DFT results

* Ca2MgCu4Si3 [P-4m2], Sb dopant on a Si site (4-fold site), site fraction 1/12: HSEsol near-Fermi-level density of states (DOS, window half-width ≈ 0.4 eV) 0.310 states/eV per atom
* BaPtN [P42/mmc], neutral vacancy on the N sublattice, supercell of 24 atoms: DFT-r2SCAN near-Fermi-level density of states (DOS, window half-width ≈ 0.4 eV) 0.373 states/eV per atom
* tetragonal triuranium silicide: DFT-PBEsol near-Fermi-level density of states (DOS, window half-width ≈ 0.4 eV) 2.156 states/eV per atom
* Y6As2SbBi3 [P-1], neutral vacancy on the Y sublattice (next to 3 As and 3 Bi), supercell of 36 atoms: DFT-PBEsol near-Fermi-level density of states (DOS, window half-width ≈ 0.4 eV) 0.302 states/eV per atom
* Cs2NbClI5 [I4mm]: DFT-HSE06 near-Fermi-level density of states (DOS, window half-width ≈ 0.4 eV) 0.337 states/eV per atom
* Zr5Rh2Pt [Fmmm], neutral Pt on the Zr site (15-fold site), supercell of 32 atoms: DFT-PBEsol near-Fermi-level density of states (DOS, window half-width ≈ 0.4 eV) 1.033 states/eV per atom
* MnPdP [P31m], neutral vacancy on the P sublattice (3-fold site), supercell of 27 atoms: HISS near-Fermi-level density of states (DOS, window half-width ≈ 0.4 eV) 0.225 states/eV per atom, degree of spin polarisation around EF 30.66 %, total spin moment per cell 36.8 μB, largest atomic spin magnetic moment 4.236 μB
* La2Zn4GaAl3 [P-4m2], neutral La vacancy, 30-atom cell: DFT-r2SCAN near-Fermi-level density of states (DOS, window half-width ≈ 0.4 eV) 0.338 states/eV per atom